Calculated properties

Formula; Symmetry; Theory; Result
CrPd6Te; #123; r²SCAN; D(EF) with spin-orbit interaction 0.97 per eV per atom
Cu2AsO4; #141; r2SCAN+U; formation energy from the elements -1.04 eV/atom
MnRhSn; #194; r²SCAN; "interband contribution to ε2 at 0.5 eV 20; interband contribution to ε2 at 0.75 eV 10; interband contribution to ε2 at 1 eV 9.9; interband contribution to ε2 at 1.25 eV 13; interband contribution to ε2 at 1.5 eV 18; interband contribution to ε2 at 2 eV 14"
Rb2Cu2ScS4; #12; r²SCAN; "interband contribution to ε2 at 0.5 eV 9.1; interband contribution to ε2 at 0.75 eV 5.9; interband contribution to ε2 at 1 eV 1.0; interband contribution to ε2 at 1.25 eV 0.65; interband contribution to ε2 at 1.5 eV 0.21; interband contribution to ε2 at 2 eV 1.5"
Mo6Fe3PtN2; P21; r²SCAN; "plasma frequency ωp 1.38 eV; r.m.s. Fermi speed 1.36 ×10⁵ m/s; ρλ 39.9 ×10⁻¹⁶ Ω m²; smallest intraband plasma frequency 1.32 eV; maximum plasma energy ħω_p 1.44 eV; product of bulk resistivity and mean free path (ρ0λ) along the optimal axis 37.0 ×10⁻¹⁶ Ω m²"
Mn5Co6Al; #65; r²SCAN; Al magnetic moment -0.12 μB
InOF (indium oxyfluoride); #70; GW (G0W0@r2SCAN); computed band gap 3.73 eV
Ba2BiS3; #71; r2SCAN+rVV10; N(EF) 0.087 per eV per atom